{"formula": "InPdTi(10-10) surface", "sg": "#189", "case": "film thickness 4.4 Å", "xc": "PBEsol", "net magnetic moment μ [μB/atom]": 0.15}